Calculated properties

## Pd10ZnAg in C2/m
HISS results
density of electronic states g(E) within roughly 0.4 eV on either side of the Fermi level: 0.704 states/eV per atom
alloy formation enthalpy from the C2/m parent compounds Pd5Zn and Pd5Ag: -4.326 meV per atom

## Sc2Mn3Fe in P6_3/mmc, hexagonal
PBEsol results
density of electronic states g(E) within roughly 0.4 eV on either side of the Fermi level: 1.119 states/eV per atom
degree of spin polarisation around E_F: 3.39 %
maximum atom-resolved spin moment: 0.970 Bohr magnetons

## La6YSe8 in I4/mmm, tetragonal, V_{Se}^{0} center (6-fold site), 30-atom supercell
PBEsol results
density of electronic states g(E) within roughly 0.4 eV on either side of the Fermi level: 0.508 states/eV per atom

## CrPd4, slab cut parallel to the (001) plane, thickness ≈ 8 Å
HSE06 results
remark: not the ground state
density of electronic states g(E) within roughly 0.2 eV on either side of the Fermi level: 0.399 states/eV per atom
degree of spin polarisation around E_F: 54.80 %
maximum atom-resolved spin moment: 3.733 Bohr magnetons

## Cs2Al2P2S in C2/m
HSE06 results
average volume per atom: 28.1 Å³/atom

## Zn2SnSe4 in P-42m, neutral Sn vacancy, 28-atom cell
r2SCAN results
average outward movement of the atoms coordinating the defect site: -0.690 Å
greatest distance moved by any host atom: 0.985 Å

## Ti3Te in Pm-3n, cubic
PBEsol results
density of electronic states g(E) within roughly 0.4 eV on either side of the Fermi level: 1.348 states/eV per atom

## AgS2 in Pa-3, (001) surface, 15.3 Å film
r2SCAN results
work function φ: 5.31 eV

## ordered W0.5Mo0.5Te2 in Cmm2, orthorhombic, 2D slab, 2-layer-thick film
r²SCAN+rVV10 results
calculated direct gap E_g,dir: 1.151 eV

## Ba4Ag2Ga in R-3m, rhombohedral, V_{Ga}^{0} center, 28-atom simulation cell, with respect to the elemental phases
SevenNet-l3i5 (machine-learned potential) results
E_form: 0.47 eV

## HfGeO4 in P2_12_12, orthorhombic
LDA results
remark: doubtful: it includes the strain energy of another functional's geometry
ΔH_f: -2.90 eV per atom

## IrSn4 in P4/nbm, tetragonal, (1 0 0) surface plane, film 12.7 angstroms in thickness
TASK results
work function φ: 4.08 eV